Simulation summary

1. monoclinic ZrO2 (P21/c), Cl on O's site next to Ta on Zr's site, charge +1, spin 1/2, on the O site with 3 Zr at a mean 2.09 Å, about C1 symmetry, nucleus: Zr with 7 O at 2.04 to 2.32 Å, 4.0 Å from the atom with the most spin: PBEsol on HSE06 geometries (remark: hardly checked against measurements for such a metal; the isotropic part is numerically unsure by about 3 MHz; the isotropic part lacks core polarization) isotropic hyperfine parameter a for zirconium-91 6.50 MHz
2. (101) surface of α-cristobalite SiO2 bearing 2.4 trimethylsiloxy and 2.4 OH groups per square nanometer, Si atom (bonded to 2 H, and to O of the surface) of intact adsorbed SiH2, adsorbate coverage of 0.61 per nm²: HSE06 ΔSCF on r²SCAN+rVV10 geometries (remark: its lab check passed, but had no case like this; one of several forms of this termination; at best metastable, as a reacted form is lower) binding energy E_b of the silicon 2p3/2 level with respect to the vacuum level of the surface without adsorbates (calibrated to one measured line) 105.12 eV, XPS chemical shift of Si 2p3/2 from the substrate component -2.75 eV
3. clean Si0.5Ge0.5(100)-p(2×2) with asymmetric dimers after uptake of 6.5 O/nm², removal of one surface atom as SiO(g), A = 1.23 nm² per surface cell: RPBE//r²SCAN+rVV10 (remark: not checked against measurements; a rebuilt layer, which a real surface needn't reach; an upper bound; one random arrangement of the alloy) lowest removal energy found among the sites, with any ligands supplied by the surface 2.35 eV
4. gaseous BCl(NH3), name: amminechloroboron: G0W0@ωB97X-D3(BJ)//ωB97X-D3(BJ) (remark: not checked against measurements) ionisation energy of occupied level 7, counted from the highest, degenerate levels grouped 25.0 eV, ionisation energy of occupied level 8, counted from the highest, degenerate levels grouped 30.6 eV
5. zirconium(III) nitride (Fm-3m), [110] compression with full transverse and shear relaxation: r²SCAN smallest eigenvalue ρv² of the acoustic tensor under 14% compressive strain 67.3 GPa, smallest eigenvalue ρv² of the acoustic tensor under 20% compressive strain 4.1 GPa
6. breaking of the Si-N bond of the SiN_x model cluster Si(NHSiH3)(NH2)2-NH2 by the H3PO4/H3O⁺ pair in water, associative route in 1 M pre-associated etchant with 3 extra explicit solvent waters: r²SCAN-D4/SMD//B3LYP-D4 (remark: this method missed its lab check; the change with temperature is unreliable; ωB97M-V's Si-N barriers are far below those from measured etch rates) log10 of the per-bond transition state theory rate in s⁻¹ at 80 °C with 1 M preformed etchant complex 7.6, log10 of the per-bond transition state theory rate in s⁻¹ at 160 °C with 1 M preformed etchant complex 8.8
7. dissociation of adsorbed CH3CH(CH3)OH into adsorbed CH3CH(CH2)OH and H on Br-precovered Mo(110) (5.3 Br atoms per nm²), lateral cell area: 1.12 nm²: optB88-vdW//rev-vdW-DF2 (remark: the same calculation in rev-vdW-DF2 missed its lab check on clean surfaces' barriers) transition-state destabilization relative to the clean surface, both energies referenced to the gas (positive = less stable) 0.44 eV
8. monoclinic hafnium(IV) oxide (P21/c), substitutional F impurity at the O site complexed with a substitutional La impurity at the Hf site, charge +1, spin 1/2, on the O site with 3 Hf at a mean 2.08 Å, about C1 symmetry, nucleus: F with 2 Hf at 2.08 to 2.23 Å and 1 La at 2.32 Å, part of the defect, 3.11 Å from the atom with the most spin: HSE (remark: in a test radical the isotropic part was over 25% off the all-electron value) Fermi contact hyperfine constant for ¹⁹F -0.06 MHz, anisotropic ¹⁹F hyperfine constant b (A∥ = a + 2b) 1.32 MHz
9. oxygen vacancy near the a-La2O3/a-HfO2 interface, site in the amorphous HfO2 film, 3.2 Å off interface 1, CN = 4 (Hf): TASK (remark: one site in one model; a metastable level in HSE06; the glass itself may hold the carrier; the defect moves or rebonds away from this site; not converged with the cell's size; a lower structure may be missing; the same calculation in HSE06 missed its lab check) Fermi level above the amorphous La2O3 VBM at which charge states +2 and +1 have equal formation energy 3.95 eV
10. the gas-phase abstraction Al(CH3)2Cl + O → Al(CH2)(CH3)Cl + OH: PBE0-D3(BJ)//ωB97X-D3(BJ) (remark: the same calculation in ωB97M-V missed its lab check on activation energies; the saddle lies below the separated products) ΔH‡ (298 K, triplet path, vs. separated reactants) -115.0 kJ mol⁻¹
11. bare GaN(10-10), surface N atom (bonded to 3 Ga, and to In of the adsorbate; level with the adsorbate-free surface's top heavy atom) beside intact adsorbed InMe3, coverage 1.01 per nm²: r²SCAN on r²SCAN+rVV10 geometries (remark: at best metastable, as a reacted form is lower) ground-state Bader charge of N -1.57 e, Bader charge on N in the core-hole state, including the charge of the hole -1.32 e
12. N on O's site with added H near the interface of amorphous Al2O3 on amorphous InGa3Zn2O8, 0.2 Å into the amorphous InGa3Zn2O8 from interface 1: HSE (remark: one site in one model; a nearby site is lower; a lower state of another sort isn't counted; includes a wider rearrangement of the stack; an unsure charge correction; the passivant doesn't stay bonded at the defect; its depth differs with its charge; not checked against measurements) binding energy (positive if bound) relative to interstitial H 5.5 Å into the amorphous InGa3Zn2O8, Fermi level at the VBM of amorphous InGa3Zn2O8 0.57 eV
13. gaseous Ga(EtCp), name: (ethylcyclopentadienyl)gallium: binary-encounter-Bethe (BEB) theory on Hartree-Fock orbitals with an ωB97M-V threshold (remark: this method missed its lab check) total electron ionization (EI) cross-section maximum 19.3 Å²
14. amorphous oxide of Ga and Zn in the atomic ratio 1:5, Zn atom (bonded to 4 O; to 5 O without the defect; 2.86 Å from the defect) at interstitial H (charge +1; as a hydroxyl; nearest metals Ga at 2.5 Å, Zn at 2.6 Å, Zn at 2.9 Å, Zn at 2.9 Å and Zn at 3.0 Å): LAK on r²SCAN geometries (remark: such values missed their lab check; a learned potential made the glass; the sign means little, as η is near 1) ⁶⁷Zn quadrupole coupling C_Q (eQV_zz/h) -29.4 MHz
15. β-Si3N4(0001) slab carrying 6.0 OH and 6.0 NH per square nanometer, one impact of a neutral 25 eV Ar atom, impinging along the normal, lateral distances 1.51 Å to H raised 1.1 Å above the top and 0.44 Å to H raised 0.5 Å above the top, 0 K slab, depths referenced to the host's top atom (positive below, negative above): r²SCAN molecular dynamics (remark: one trajectory, not a mean) potential energy gained by the system at time 217.4 fs 5.52 eV, potential energy gained by the system at time 258.2 fs 5.39 eV
16. Si(110):H (1 H per top Si), etch step (*Si)(*SiH)2Si• + CF3I(g) → (*Si)(*SiH)2SiI + CF3(g) (the dangling bond taking I from CF3I), 1.25 nm² slab model: HSE06-D3(BJ)//r²SCAN+rVV10 with a ωB97M-V cluster correction (remark: r2SCAN+rVV10 missed its lab check on barriers; a barrierless path may exist; semilocal DFT tends to lower or remove radicals' barriers; the saddle may be that of another motion) E(TS) − E(adsorbed reactants) 0.02 eV, E_TS (relative to separated reactants) -0.27 eV, reverse barrier from the adsorbed products 0.50 eV, maximum energy increase from any state to any later state along the reaction path, counting desorption 0.11 eV